DFT results

[DFT (r2SCAN)] Na3In3SnO8 in No. 166: volume = 13.2 Å³ per atom
[r²SCAN+rVV10 shifted to the HSE06 gap] chrysene (C18H12): n(0) = 2.02, electronic dielectric constant = 4.08, index of refraction n for 589 nm light = 2.16, Δn(λ → ∞) = 0.692, birefringence at 589 nm = 0.880, Vd = 8.5